## trigonal ZnIr2Si2 [#164], (0001)-oriented surface, d_slab = 16.5 Å
PBE results
work function: 5.08 eV

## tetragonal scandium tantalate (ScTaO4) [#109], (110)-oriented surface, d_slab = 9.5 Å
PBE results
ionization energy: 7.71 eV

## trigonal WTaSe2Te2 [#156], neutral tellurium self-interstitial (Te_i), 24 atoms per supercell, pure elements as reference
PET-OMAD-S (machine-learned potential) results
remark: doubtful: it includes the strain energy of another functional's geometry
formation energy: 2.56 eV

## ZrTaS2Se2 [Pm]
LDA results
remark: doubtful: it includes the strain energy of another functional's geometry
formation energy: -1.24 eV per atom

## hexagonal CuAgLa2Si2 [#187], (11-20)-oriented surface, d_slab = 8.5 Å
RPBE results
work function: 2.85 eV

## tetragonal TaZrC2 [#123], neutral zirconium on the tantalum site (Zr_Ta), 32 atoms per supercell, pure elements as reference
PW91 results
remark: doubtful: it includes the strain energy of another functional's geometry
formation energy: -0.71 eV

## YbC6 [P63/mmc], neutral Yb vacancy, 56-atom cell, C-rich
PBEsol results
remark: doubtful
formation energy: 0.23 eV

## monoclinic niobium diarsenide (NbAs2) [#12], (100)-oriented surface, d_slab = 16.3 Å
LDA results
remark: doubtful: it includes the strain energy of another functional's geometry
surface energy: 1.76 J/m²

## rhombohedral ordered Na0.5Li0.5TaO3 [#146], substitutional tungsten impurity at the tantalum site (W_Ta) (site 2 of 2), site fraction 1/8
PBEsol results
substitution energy: 3.17 eV

## rock-salt potassium fluoride, (001)-oriented surface, d_slab = 10.6 Å
LDA results
calculated band gap: 5.45 eV
experiment: bulk KF (Fm-3m): band gap = 11.0 eV

## AlZnPd, (110) film, ca. 8 Å thick, outermost zinc exchanged for silver
PBEsol results
density of states within about 0.2 eV of the Fermi level: 0.420 states/eV per atom

## Ga4Al3Sb7 [Cm], Te substituting for Sb (site 1 of 7), 1 in 21
PBE results
remark: doubtful: it includes the strain energy of another functional's geometry
substitution energy: -0.19 eV